formula; system; method; remark; atom-to-atom spread (1σ) of the initial-state In 1s shift [eV]; minimum initial-state In 1s binding energy shift relative to the mean [eV]; maximum initial-state In 1s binding-energy shift relative to the mean over these atoms [eV]
reduced-density amorphous InGaZnO₄ (ρ = 4.75 g cm⁻³); 24 In atoms, defect-free, quenched sample 2; DFT (r2SCAN); "not checked against measurements; a learned potential made the glass"; 0.25; -0.53; 0.41